Calculated properties

[LAK] oxygen vacancy in an O-rich W(110)/a-SiO2/W(110) stack (1.8 additional O per nm²), distance to the outermost electrode plane 9.8 Å, interface 2, in am-SiO2, coordination 2 Si, sheet density 8.8×10¹³ cm⁻² (remark: one site in one model): charge state of the defect when the electrode sets the Fermi level = 0.00 e, change in the electrode's Bader electron count caused by the defect = 0.01
[binary-encounter-Bethe (BEB) theory on Hartree-Fock orbitals with an ωB97M-V threshold] gaseous GeHCl2, name: dichlorogermyl radical (remark: not checked against measurements): total electron impact ionisation cross-section at 70 eV = 9.76 Å², total electron impact ionisation cross-section at 100 eV = 9.25 Å², total electron impact ionisation cross-section at 200 eV = 7.02 Å², total electron impact ionisation cross-section at 500 eV = 3.97 Å², total electron impact ionisation cross-section at 1000 eV = 2.36 Å²
[transition-state theory on rev-vdW-DF2//r²SCAN+rVV10] Cl-terminated Si(100)-(2×1), one Cl per surface dimer atom, reaction Cl* + SiH3Cl → H* + SiH2Cl2, 1.18 nm² surface unit cell, gas-phase pressure of 10 Pa (remark: this method missed its lab check on sticking probabilities): log10 of the site-normalised net rate (s⁻¹) at 150 °C, parallel reactions not considered = -14.7, log10 of the site-normalised net rate (s⁻¹) at 250 °C, parallel reactions not considered = -11.8, log10 of the site-normalised net rate (s⁻¹) at 350 °C, parallel reactions not considered = -9.8, log10 of the site-normalised net rate (s⁻¹) at 450 °C, parallel reactions not considered = -8.3
[LAK ΔSCF on r²SCAN geometries] amorphous HfO2 film with TiN(001) top and bottom electrodes, O atom (bonded to 2 Hf at 1.99 to 2.11 Å and 1 Ti at 2.11 Å; 2.1 Å into the amorphous HfO2 from the electrode's outer plane) in a stack (remark: atoms' shifts narrowly missed their lab check; one small model of the interface; the stack has a lower, rebuilt form; the oxide's binding energies are probably too high): binding energy of the oxygen 1s core level from the Fermi energy, calibrated using one experimental line = 530.76 eV
[rev-vdW-DF2] CH3CHCH2* dissociation to CH3CHCH* + H* on Si-terminated RhSi(011), a MnP-type structure indexed with b < a < c (remark: this method missed its lab check): reaction barrier measured from the adsorbed reactant = 0.86 eV, E_a,app (from the gas-phase reactant) = -0.10 eV
[rev-vdW-DF2 on r²SCAN+rVV10 geometries] amorphous sp²-bonded BN, one H2 molecule (remark: not checked against measurements; the glass is a bond-switching model; for the intact gas, which may also react with the glass): solution energy at the most stable site (relative to the free gas, negative if bound, median of 5 cells) = -0.18 eV
[harmonic transition-state theory on r²SCAN+rVV10//rev-vdW-DF2] reaction Ru(acac)3* + O* → Ru(acac)2* + CH3C(O)2CHC(CH3)O* on Ru(0001) precovered with 5.0 O per nm², 1.59 nm² cell, acac: acetylacetonate (remark: the same calculation in rev-vdW-DF2 missed its lab check on clean surfaces' barriers; the barrier may be far too high, as the path may not begin at the reactant's lowest pose; the barrier may be too low, as DFT didn't follow the whole path; DFT didn't follow the whole path; may be too fast, as any rise to the separated fragments isn't counted): log10 of the site-normalized forward rate constant in s⁻¹ at unit coverages, 200 °C = -8.4, log10 of the site-normalized forward rate constant in s⁻¹ at unit coverages, 300 °C = -4.7, log10 of the site-normalized forward rate constant in s⁻¹ at unit coverages, 400 °C = -2.1
[DFT (r2SCAN)] copper (Fm-3m), brittle cleavage along a (111) sheet of Mo solutes occupying Cu lattice sites, Γ_Mo = 4.52 nm⁻² (1 per 4 primitive 2D cells), cell charge q = 0, cleavage between atomic planes spaced by 2.06 Å, pre-cleavage state with Mo in the host: QTAIM atomic charge q(Mo) = 0.52 e, minimum Mo-Cu distance = 2.527 angstrom, Mo site moment, m(Mo) = 1.23 Bohr magnetons, sheet-normal dilatation = 0.16 angstrom
[r²SCAN+rVV10//rev-vdW-DF2] SiH2F2_ads → SiHF2_ads + H_ads on silicon-terminated NiSi2(111) (remark: not checked against measurements): energy of reaction with all species adsorbed separately = -0.85 eV
[harmonic transition-state theory on rev-vdW-DF2] the reaction BH2* → BH* + H* on Mo(321) (remark: this method missed its lab check on barriers): base-10 logarithm of the forward reaction rate constant in s⁻¹ at 200 °C = 10.1, base-10 logarithm of the forward reaction rate constant in s⁻¹ at 300 °C = 10.7, base-10 logarithm of the forward reaction rate constant in s⁻¹ at 400 °C = 11.0, log10(k_rev/s⁻¹) at 300 °C, per site at unit coverages = 9.1
[B3LYP-D4/C-PCM with 12 explicit outer waters] [MoOF6]²⁻ in aqueous solution, pentagonal dipyramidal, spin singlet: mean distance from molybdenum to the coordinated fluorine atoms = 1.983 angstrom, average Mo–O(oxo) bond length = 1.673 angstrom, number of hydrogen bonds accepted from the solute by outer-shell water molecules = 0.00, no. of H-bonds accepted from outer H₂O = 7
[HSE06 (partly with r²SCAN force constants) + T-matrix and Boltzmann transport] 4H-silicon carbide (P63mc), Ga dopant on a C site (Ga_C), 4H structure, h site of the C sublattice, defect charge -1, 1 × 10^20 defects per cm³, scattering by free carriers omitted (remark: the same calculation in r2SCAN missed its lab check on dopants that give free carriers; the defect's scattering is probably a little low): mean defect-induced phonon scattering rate at 2 THz = 0.62 ns⁻¹, mean defect-induced phonon scattering rate at 3 THz = 5.2 ns⁻¹, mean defect-induced phonon scattering rate at 4 THz = 50 ns⁻¹, mean defect-induced phonon scattering rate at 6 THz = 150 ns⁻¹, mean defect-induced phonon scattering rate at 8 THz = 120 ns⁻¹, mean defect-induced phonon scattering rate at 12 THz = 120 ns⁻¹